{"compound": "MnSi2", "space_group": "I4/mmm", "method": "SevenNet-0 (machine-learned potential)", "bulk modulus [GPa]": 248}
{"compound": "Cs₂LiAgBr₄", "space_group": "P4mm, No. 99", "method": "DFT-PBEsol", "bulk modulus [GPa]": 17}
{"compound": "V₆CrOs₅", "space_group": "Immm, No. 71", "method": "DFT-PBEsol", "bulk modulus [GPa]": 305}
{"compound": "Ta₄IrPdNi₂Si₈", "space_group": "Cm, No. 8", "method": "MACE-MPA-0 (machine-learned potential)", "remark": "doubtful: it relaxed to a cell whose proportions differ from the given one's by over 8%", "bulk modulus [GPa]": 148}
{"compound": "BaZn₂SiGeO₇", "space_group": "P2₁/m, No. 11", "method": "MACE-MPA-0 (machine-learned potential)", "bulk modulus [GPa]": 84}
{"compound": "Al₈P₅Bi₂As", "space_group": "Pm, No. 6", "method": "MACE-MPA-0 (machine-learned potential)", "bulk modulus [GPa]": 76}
{"compound": "Cs₂AgPbCl₆", "space_group": "Fm3̄m, No. 225", "method": "DFT-r2SCAN", "bulk modulus [GPa]": 31}
{"compound": "Co₂AlGe₂", "space_group": "P3̄m1, No. 164", "method": "PET-OMat-S (machine-learned potential)", "bulk modulus [GPa]": 141}